DFT results

formula  symmetry  system  method  remark  result
SrMgCu2Ga2  P-3m1  -  HSE06 hybrid DFT  -  density of states within about 0.2 eV of the Fermi level 0.326 states/eV per atom
Ag1 Mn1 Se2  #160  -  optPBE-vdW  not the ground state; doubtful: it includes the strain energy of another functional's geometry  formation energy -0.2 eV/atom
TiRhCu4  F-43m  neutral Ti vacancy, 24-atom cell, from the pure elements  SG4  -  formation energy 3.9 eV
MgZr3  Pmmn  -  HISS  -  density of states within about 0.4 eV of the Fermi level 0.735 states/eV per atom
NiAs-type SnCu  -  Pd_Sn, doped with 6.25% palladium  r2SCAN+SOC  -  density of states within about 0.4 eV of the Fermi level 0.336 states/eV per atom
As3 Mg1 P1  #7  -  r2SCANh  -  onset of strong absorption (10 per μm) 2.232 eV; reflectance at 589 nm 34.16 %; refractive index at 589 nm 3.782; extinction coefficient at 589 nm 0.330; refractive index at 193 nm 1.917; extinction coefficient at 193 nm 2.745
InAl4P4As  Imm2  -  HSE06 hybrid DFT  -  calculated smallest direct gap 1.946 eV
Co6 W7  #166  (10-11) face, 8.1 Å thick  r2SCAN+rVV10  -  work function 4.7 eV
Cl1 Li1  #136  (1 0 1) face, 10.1 Å thick  SCAN+rVV10  -  ionization energy 7.8 eV
Ca2IrPd3Ga4  P-4m2  neutral Ir interstitial, 30-atom cell, from the pure elements  DFT (PBEsol)  -  formation energy 1.2 eV
Cs3 F7 Mn1  #127  -  DFT (PBEsol)  -  calculated widest gap near the Fermi level 2.261 eV; calculated gap between filled and empty levels 2.261 eV
Au8Ag3  -  (100) film, about 13 Å thick ({510} on the underlying cubic axes)  HISS  -  work function 4.8 eV
Fe2 N1 S3  #6  -  HSE06 hybrid DFT  -  volume 12 Å³/atom
Ca1 Ge3 V1  #194  (10-10) face, 10.6 Å thick  HSE06 hybrid DFT  -  work function 4.1 eV
Cu1 Ga2 Pd4 Sc1  #123  neutral Pd_Sc, 32-atom host supercell, chemical potentials taken from the elemental phases  DFT (PBEsol)  -  formation energy 1.3 eV
O6 Ta2 V1  #162  (11-20) face, 5.2 Å thick  DFT (PBEsol)  -  surface energy 1.2 J/m2